Compound	Space group	Functional	Shear modulus [GPa]	Young's modulus [GPa]	Poisson ratio	Density [g/cm³]	Hydrostatic bulk modulus [GPa]	Universal anisotropy index	observed
K2SrBe2F8	R-3m	DFT-r2SCAN	22.4	58.4	0.30	3.28	49.5	0.35	-
triclinic Pd2AsO4	P-1, triclinic	DFT-r2SCAN	37.1	91.3	0.23	6.39	48.6	1.6	-
trigonal V2C	P-3m1, trigonal	DFT-r2SCAN	102	267	0.31	5.86	237	2.9	density = 5.75 g/cm³ (Mo2C type, x-ray)
YAuAl3	I4mm	DFT-r2SCAN	44.0	115	0.31	6.27	98.3	0.72	-